Within r2SCAN, a HoAl3(BO3)4(11-23) slab (R32) (top layer half a layer of O, then Al (out of Al2BO), B, 2 O (out of 3 O), half a layer of O, O, half a layer of B, Al, 2 O, 2 O, Al2B (out of Al2BO) and B, from the bulk band edges) (remark: 4f levels left out) is found to have a CBM depth below vacuum of 1.47 eV.
Within r²SCAN+rVV10, the (21-2) surface of AgAuTe4 (P2/c) (ending in Te over Te and Ag2Au2Te4) is found to have an E_vac − EF of 4.94 eV.